DFT results

## tetragonal CoRh5La8 (I-4), Ru-for-Rh substitution (Ru_Rh) (site 1 of 2), 1 in 10
DFT (LDA) results
density of states N(E) averaged over approximately EF ± 0.4 eV: 0.612 states/eV per atom

## (11-20) NiAs-type titanium monoselenide surface (P6_3/mmc), 5.0 Å film
DFT (r2SCAN) results
surface energy per unit area: 0.93 J/m^2

## GaAl5 (P-3m1), Pb substituting for Ga, 1 in 4
PBEsol+D3(BJ) results
remark: doubtful: it includes the strain energy of another functional's geometry
ΔE_sub: 1.28 eV

## LaY3O6 (R3), Sr substituting for La, 1 in 4
DFT (r2SCAN) results
ΔE_sub: 4.04 eV

## SrMnZrN3 (P21/m)
hybrid DFT (HSE06) results
remark: doubtful: it includes the strain energy of another functional's geometry
ΔHf: -0.82 eV per atom

## monoclinic Zn3Pt2Pd2Sc2 (Cm)
vdW-DF2 results
remark: doubtful: it includes the strain energy of another functional's geometry
ΔHf: -0.76 eV per atom

## Al2Zn2Ca, (100) slab, about 8 Å thick, with Ge for the outermost Al
DFT-PBEsol results
remark: doubtful
density of states N(E) averaged over approximately EF ± 0.2 eV: 0.335 states/eV per atom

## SrZn2O3 (Immm), Ga substituting for Zn, 1 in 18
DFT (r2SCAN) results
unit cell dimension a: 3.333 Å
cell length b: 4.254 Å
cell parameter along the c axis: 10.48 Å
average nearest-neighbor distance at the 5-coordinate dopant site: 1.957 Å
relative change in mean atomic volume: 0.681 %

## Co5Ni3Ag2 (P3m1)
PET-OMat-S (machine-learned potential) results
compression modulus: 162 GPa

## tetragonal ZnZrSc2 (P4/mmm), neutral Sc antisite on the Zr site (Sc_Zr), 32-atom cell
r2SCAN+SOC results
density of states N(E) averaged over approximately EF ± 0.4 eV: 0.989 states/eV per atom

## Sr2RhAuN (P4/mmm)
SCAN results
density of states N(E) averaged over approximately EF ± 0.4 eV: 0.372 states/eV per atom

## (110) cubic Au2MnMg surface (Fm-3m), 6.8 Å film
r2SCAN+rVV10 results
remark: doubtful
spin polarisation of the electronic states near the Fermi level: -36.69 %